DFT-LDA gives cubic GaRhRuHf [F-43m] a bulk modulus B0 of 233 GPa. MACE-MPA-0+D3(BJ) (machine-learned potential) predicts that rhombohedral FeCsF6 [R-3m] (remark: doubtful: it relaxed to a cell whose proportions differ from the given one's by over 8%) has a bulk modulus B0 of 22 GPa. GGA-PBEsol gives Ga2Al2NP3 [C2] a bulk modulus B0 of 104 GPa. r²SCAN gives trigonal Al2YSc3N6 [P-3m1] a bulk modulus B0 of 216 GPa. GGA-PBEsol gives tetragonal AlW2 [I4/mmm] a bulk modulus B0 of 226 GPa. PET-OMat-S (machine-learned potential) predicts that trigonal IrRuMoO6 [P3m1] has a bulk modulus B0 of 268 GPa. SevenNet-0 (machine-learned potential) gives trigonal AlCuRu [P-3m1] a bulk modulus B0 of 170 GPa. PET-OMat-S (machine-learned potential) gives tetragonal Zn3AuCa [I4mm] a bulk modulus B0 of 59 GPa. GGA-PBEsol predicts that NbSi3C4 [P3m1] has a bulk modulus B0 of 212 GPa. rVV10 predicts that HgTlF6 [P-1] has a bulk modulus B0 of 30 GPa. In the lab, GaCuSe2 (I-42d) shows a bulk modulus of 71 GPa (chalcopyrite). GGA-PBEsol predicts that chalcopyrite GaCuSe2 has a bulk modulus B0 of 71 GPa. PET-OMat-S (machine-learned potential) gives hexagonal Al3Ag2Ba [P6/mmm] a bulk modulus B0 of 62 GPa. GGA-PBEsol gives monoclinic InCdTi10 [C2/m] a bulk modulus B0 of 115 GPa. MACE-MPA-0 (machine-learned potential) predicts that LaAuZn2Ga [I4mm] has a bulk modulus B0 of 70 GPa. GGA-PBEsol predicts that NaBiSn2O6 [R3] has a bulk modulus B0 of 126 GPa. PET-OMat-S (machine-learned potential) predicts that Ta4WMo [P4/mmm] has a bulk modulus B0 of 210 GPa. GGA-PBEsol predicts that YRhBC [P4/nmm] has a bulk modulus B0 of 183 GPa. PET-OMat-S (machine-learned potential) gives orthorhombic Zn2AuPtSr2Si4 [C222] a bulk modulus B0 of 81 GPa. PET-OMAD-S (machine-learned potential) gives MgPt2Al [P4/mmm] a bulk modulus B0 of 164 GPa. GFN1-xTB (tight binding) predicts that tetragonal Ti3TaC2N2 [P4/mmm] has a bulk modulus B0 of 270 GPa. GGA-PBEsol predicts that monoclinic Bi3AuO6 [P2/m] has a bulk modulus B0 of 89 GPa. CAM-B3LYP gives monoclinic BiLaRb2S4 [P2/m] a bulk modulus B0 of 41 GPa. HSE predicts that hexagonal PdSrP [P-6m2] has a bulk modulus B0 of 80 GPa. PET-OMat-S (machine-learned potential) gives orthorhombic ZnCuLa2 [Pmm2] a bulk modulus B0 of 34 GPa. GGA-PBEsol predicts that tetragonal Rb2SeCl4Br2 [I4/mmm] has a bulk modulus B0 of 14 GPa. GGA-PBEsol predicts that trigonal NiZnSb2 [P-3m1] has a bulk modulus B0 of 90 GPa. GGA-PBEsol predicts that tetragonal Ga2Hg2Sr [I4/mmm] has a bulk modulus B0 of 49 GPa. PET-OMat-S (machine-learned potential) predicts that tetragonal Ag3Nb [P4/nmm] has a bulk modulus B0 of 103 GPa. Experimentally, ZrCaO3 (GdFeO3-type perovskite, Pnma) has a bulk modulus of 154 GPa (isothermal, from high-pressure compression). rigid-ion Morse (force field) gives rhombohedral ZrCaO3 [R-3] a bulk modulus B0 of 142 GPa. PET-MAD-S 1.6 (machine-learned potential) predicts that rhombohedral RhRbS2 [R-3m] has a bulk modulus B0 of 70 GPa. GGA-PBEsol predicts that orthorhombic GaCuPdRu [Pmmm] has a bulk modulus B0 of 209 GPa. PET-OMat-S (machine-learned potential) gives orthorhombic In2AlCo6Zr3 [Immm] a bulk modulus B0 of 143 GPa.